Simulation summary

Calculations on HfTi2Ru3Al6 (Imm2) with DFT-LDA yield an average volume per atom of 14.3 Å³ per atom.
Calculations on CdMgSSe (Cm) with HSE06 hybrid DFT yield an average volume per atom of 25.8 Å³ per atom.